Calculated properties

La3O4 (space group P-3m1)
functional: DFT (r2SCAN)
average volume per atom: 17.7 Å³/atom

NbVAs2 (space group P2_1/m)
functional: DFT (r2SCAN)
average volume per atom: 17.2 Å³/atom

BaFe2TiO6 (space group R3m)
functional: r²SCAN+U
average volume per atom: 12.3 Å³/atom

Li6Cd2O2(O2)3 (space group R3m)
functional: r²SCAN+rVV10
average volume per atom: 9.7 Å³/atom

SrWBS5 (space group Cmme)
functional: DFT (r2SCAN)
average volume per atom: 22.7 Å³/atom

BaPtI4 (space group I4/mcm)
functional: DFT (r2SCAN)
average volume per atom: 40.7 Å³/atom

BiPtTiO6 (space group P312)
functional: r²SCAN+rVV10
average volume per atom: 12.2 Å³/atom

HgCdTeSe (space group Pmm2)
functional: r²SCAN+rVV10
average volume per atom: 31.6 Å³/atom

La5Ti3O12 (space group P21/c)
functional: r²SCAN+U
average volume per atom: 13.9 Å³/atom

Cu2HfO3 (space group P4/nmm)
functional: DFT (r2SCAN)
average volume per atom: 13.3 Å³/atom

Sr3V2MoGe3 (space group Pmmn)
functional: DFT (r2SCAN)
average volume per atom: 24.8 Å³/atom

ZnBeTe2 (space group Pca2_1)
functional: r²SCAN+rVV10
average volume per atom: 25.1 Å³/atom